Interstitial H (Hᵢ) in Al₂CaBa₂As₄ (space group C2/m) was studied in HSE06, where its (1-/1+) charge transition level above the VBM equals 0.60 eV and its (1-/1+) charge transition level below the CBM equals 0.23 eV.